Computed values

Compound  Symmetry  Case  Theory  Result
VWB4  Pmma  -  r²SCAN+rVV10  calculated Eg 0.0 eV
Nb4CoPtAl6 intermetallic  P-3m1, #164  -1.6% equibiaxial strain in (0001)  r²SCAN  atomic volume 15 Å³/atom
Co2Pd6Ni intermetallic  Fmmm, #69  -0.75% equibiaxial strain in (001)  r²SCAN  a-axis lattice constant 3.807 Å; b lattice parameter 11.15 Å; c-axis length 11.64 Å; density 10.95 g/cm³; average nearest-neighbour interatomic distance 2.591 Å; shortest Pd–X distance (X in the first shell) 2.590 Å
CsH3Cd2S2O10  C2/m, #12  -  GGA-PBEsol  directionally averaged hole effective mass (harmonic mean) 2.321 m₀; Hill-averaged shear modulus GH 19.49 GPa; VRH-averaged elastic modulus E 49.54 GPa; polycrystalline Poisson's ratio ν (Hill average) 0.271; longitudinal acoustic velocity (polycrystalline average) 3.823 km s⁻¹
Ru7Co intermetallic  Fm-3m, #225  +1.6% equibiaxial strain in (001)  WC  calculated Eg 0.0 eV
sulfur dioxide  Aea2, #41  at 2 GPa  GLLB-SC  effective mass of electrons 2.42 m₀
NaMnAsO4  I-4, #82  ↑↑ spin arrangement  DD-RSH-CAM  maximum local spin moment 4.630 μ_B
HgSnSeTe  P3m1, #156  -  r²SCAN+rVV10  atomic volume 32 Å³/atom
FeCoIn  I4mm  -  GGA-PBEsol  min. optical phonon freq. at Γ (imag. as negative) 154.2 cm-1
Cr4BC  I422  -  TPSS  density of states within about 0.2 eV of the Fermi energy 0.821 states/eV per atom
Nb4Co3Ni3Al2 intermetallic  Pm, #6  -  rMS-RPBEl  density of states within about 0.4 eV of the Fermi energy 1.136 states/eV per atom
chromium vanadium tungsten nitride CrV2WN4  P-6m2, #187  uniaxial strain ε = -3% along [0001]  PBEsol+DMFT  maximum dynamically screened moment of a d shell in the paramagnetic state 0.475 μ_B; maximum short-time (τ = 0) d-shell moment 1.946 μ_B; m*/m_band 1.322
K3Rb3H4Br2  C2, #5  -  r²SCAN  heat of formation -0.8 eV per atom
Ta4Co7Ag intermetallic  R-3m, #166  -  HSE  magnetic moment per atom 1.4 μ_B/atom
Y4PtGa3 intermetallic  Imm2, #44  at 2 GPa  r²SCAN  density of states within about 0.2 eV of the Fermi energy 0.612 states/eV per atom
strontium hafnium platinum oxide Sr2HfPtO6  C2/m, #12  at 10 GPa  HSE  atomic volume 12 Å³/atom